{"compound": "alpha-diplatinum silicide", "method": "HSE12", "electronic DOS in a window of about ±0.2 eV centered on the Fermi energy [states/eV per atom]": 0.196, "average band velocity magnitude at EF [10⁵ m/s]": 13.19}